DFT results

compound  system  method  remark  Arrhenius activation energy for desorption of the gaseous product at 250 °C [eV]  log10 k in s⁻¹ for the product desorption step at 250 °C
methylated amorphous SiO2 (a model of SiOCH), with 2.8 Si-CH3 and 1.4 OH per nm²  reaction OH* + FC6H4NH2 → C6H5FN* + H2O, 1.45 nm² cell, gas at 10 Pa  transition-state theory on HSE06-D3(BJ)//r2SCAN+rVV10  not checked against measurements; one patch of a glass that a learned potential made; the slab may have a lower form; with estimated vibrations  0.36  13.0